Calculated properties

Within DFT (LDA), a 2D sheet of Ga3Te2Se (biaxially strained in plane by +1.5%) (remark: doubtful) is found to have an ionization potential (IP) of 5.36 eV.

Within DFT-r2SCAN, a 2D sheet of HfSe2 is found to have an ionization potential (IP) of 5.77 eV.

A sheet of PbCl2 was studied in HSE06@PBE, where its ionization potential (IP) equals 8.06 eV.

A 2D sheet of GeTe (biaxially strained in plane by -1%) was studied in PBE+SOC, where its ionization potential (IP) equals 3.79 eV.

Within RPBE, a sheet of Sn2SO (+1% biaxial strain in its plane) (remark: doubtful) is found to have an ionization potential (IP) of 5.03 eV.

A 2D sheet of ZrTiP2Cl2 was studied in DFT-HSE06 (remark: doubtful), where its ionization potential (IP) equals 6.99 eV.

Within PBE0@PBE, a 2D sheet of GeP (biaxially strained in plane by -0.5%) is found to have an ionization potential (IP) of 6.35 eV.

Within DFT-r2SCAN, a 2D sheet of Hf2TiSe6 (uniaxial ε = -1% along the shortest lattice translation) is found to have an ionization potential (IP) of 5.66 eV.

Within rSCAN, a 2D sheet of SnGeO4 is found to have an ionization potential (IP) of 8.93 eV.

Within DFT-HSE06, a 2D sheet of CdZnCl4 is found to have an ionization potential (IP) of 8.85 eV.

Within SCAN, a 2D sheet of Bi2Te2Se is found to have an ionization potential (IP) of 5.48 eV.

A 2D sheet of SnGeS2 (uniaxial strain of +1.5% in the sheet plane, transverse to the shortest primitive vector, no Poisson relaxation) was studied in rev-vdW-DF2, where its ionization potential (IP) equals 5.10 eV.